Calculated properties

Cr2Sr6Li2ON8 (space group #2); HSE06; computed minimum direct band gap 2.79 eV
Rb2NaAsF6 (space group Fm-3m); r2SCAN; net magnetic moment μ 0.0 Bohr magnetons per atom
Rb3Lu(O2)3 (space group P63/m); r2SCAN; computed electronic band gap 2.8 eV
LuRbSe2 (space group #166); HSEsol; formation energy from the elements -1.9 eV atom⁻¹
Ti2Al2O7 (space group #12); r2SCAN; computed electronic band gap 2.4 eV
TaHfYO6 (space group #9); r2SCAN; net magnetic moment μ 0.0 Bohr magnetons per atom
BiCs4SbCl12 (space group #166); HSE06; computed minimum direct band gap 1.13 eV
Mg4Ir4GaP (space group C2); r2SCAN; volume 17 A^3/atom